Simulation summary

| compound | space group | system | functional | result |
|---|---|---|---|---|
| WReS3Se | P3m1 | - | LDA | DOS near E_F (about ±0.2 eV) 0.585 states/eV per atom; highest spin magnetic moment among all atomic sites 0.000 μB |
| NiTi₂ | Fm3̄m, no. 225 | - | PBEsol | DOS near E_F (about ±0.2 eV) 1.768 states/eV per atom |
| Cr2AlB2 | Cmmm | - | PBEsol | DOS near E_F (about ±0.2 eV) 0.470 states/eV per atom |
| Hf₃N₅Zr₂ | C2/m, no. 12 | -2% uniaxial strain along [100] | AM05 | DOS near E_F (about ±0.2 eV) 0.312 states/eV per atom |